The reaction Si-N + HF → Si-F + H-N of one molecule with one Si-N bond in amorphous Hf2Si2O5N2 network (one representative bond, length 1.7 Å, reacting Si center with 2 O and 2 N neighbors, departing N with 3 Si at 122° and 123° relative to the bond) was studied in transition-state theory on r2SCAN+rVV10 (remark: not checked against measurements; a learned potential made the glass; other bonds change too; may be several orders of magnitude too high; the search is unsure in glasses with a metal; the attacked bond doesn't fully break; a higher saddle may lie on the way; no tunnelling or back reaction), where its log₁₀ of the pseudo-first-order rate constant per bond in s⁻¹, in equilibrium with gas at 1 bar and 25 °C equals -17.5.
Within GGA-PBEsol, Rh self-diffusion along the coincidence interface of Rh(111) with N-terminated wurtzite AlN(000-1) (near-coincidence 4:3 cell, rotated through 30°, AlN layer under -0.1% and -0.1% in-plane strain) (remark: the same calculation in r2SCAN missed its lab check; an idealized interface; may depend on the cell's width) is found to have an energy required to form a Rh vacancy of 0.63 eV and a self-interstitial formation energy in Rh of 5.11 eV.
Within ωB97M-V//ωB97X-D3(BJ), the SiH2F + Cl channel of gas-phase SiH2FCl dissociation (remark: not checked against measurements) is found to have a D_0 of 4.95 eV.
The reaction P(SiH3)3(g) + Cl* → P(SiH3)2* + SiH3Cl(g) (exchange with a surface group; the two bonds swap partners) at a surface Si atom on Cl:Si(111) surface (1.15 nm² supercell) was studied in transition-state theory on RPBE//r2SCAN+rVV10 (remark: not checked against measurements), where its base-10 logarithm of the forward reaction rate (s⁻¹ per vacant site) for the gaseous reactant at 1 Torr and 400 °C equals -36.5, its base-10 logarithm of the forward reaction rate (s⁻¹ per vacant site) for the gaseous reactant at 1 Torr and 600 °C equals -28.6, its base-10 logarithm of the forward reaction rate (s⁻¹ per vacant site) for the gaseous reactant at 1 Torr and 800 °C equals -23.6 and its base-10 logarithm of the forward reaction rate (s⁻¹ per vacant site) for the gaseous reactant at 1 Torr and 1000 °C equals -20.1.
the elementary step AlF3* + * → AlF2* + F* on Rh(111) was studied in r2SCAN+rVV10//rev-vdW-DF2 (remark: this method puts whole depositions too far uphill; the slab's lower magnetic state isn't used), where its energy of reaction with all species adsorbed separately equals 1.08 eV.
rearranged OH-terminated amorphous Al2O3 after adsorption of 7.2 HCl/nm² (1.11 nm² surface cell) was studied in r2SCAN+rVV10 (remark: a rebuilt layer, which a real surface needn't reach; from a provisional projection; one patch of a glass that a learned potential made), where its mean H-O ICOHP for added H bonded to 1 O equals -8.77 eV and its ⟨ICOBI⟩(H–O), added H, CN_O = 1 equals 0.71.
Within r2SCAN with HSE06 band edges + a polaron self-interaction correction, Sr on Hf's site in HfO2 in Pca21 (remark: a charge may not be stable; the host's gap may be too narrow; the carriers probably lie mostly on the host's atoms) is found to have a (+2/−1) defect level above the top of the valence band of 0.59 eV and a (+2/−1) defect level below the bottom of the conduction band of 5.49 eV.
the MnF + F channel of gas-phase MnF2 dissociation was studied in PBE0-D3(BJ)//ωB97X-D3(BJ) (remark: not checked against measurements), where its D_0 equals 5.42 eV.